{"compound": "N vacancy with added F near the interface of Si3N4 on the polar faces of GaN", "system": "a-Si3N4/GaN(0001) Ga-face, interface 1, 5.1 Å into the a-Si3N4", "method": "HISS", "remark": "one site in one model; one charge is only metastable; the same calculation in HSE06 missed its lab check", "(+2/+1) charge transition level above the VBM of GaN [eV]": 4.32}
{"compound": "an N vacancy with added H near the interface of Al2O3 on GaN(0001)", "system": "0.9 Å into the GaN from interface 2, the N face, (000-1), of GaN against Al2O3", "method": "HSE06", "remark": "one site in one model; a metastable level; this method missed its lab check", "(+1/0) charge transition level above the VBM of GaN [eV]": 2.38}